Within HSE, the point defect Mo_{Hf} in baddeleyite-type hafnium oxide (most favourable atomic arrangement for each defect charge) (remark: the supercell may bias an open shell's anisotropy; not checked against measurements) is found to have a lowest principal value of the force dipole tensor at defect charge q = 0 (positive when it dilates the crystal) of -5.7 eV, a P_2 (q = 0), elastic dipole tensor eigenvalue with P_1 ≤ P_2 ≤ P_3 (positive for expansion) of -4.8 eV and a highest principal component of the elastic dipole tensor, P_max (charge state 0, positive for expansion of the host) of -2.7 eV.
Within r²SCAN, the F_{i}–B_{C} pair in 4H-silicon carbide (most favourable atomic arrangement for each defect charge) (remark: not checked against measurements) is found to have a lowest principal value of the force dipole tensor at defect charge q = +1, Fermi level at the top of the valence band (positive when it dilates the crystal) of 10.6 eV, a middle of the three eigenvalues of the elastic dipole P, charge state q = +1, Fermi level pinned at the VBM, P > 0 for expansion of 17.3 eV and a largest principal elastic dipole component, q = +1, Fermi level referenced to and set at the VBM (positive sign for lattice dilation) of 30.7 eV.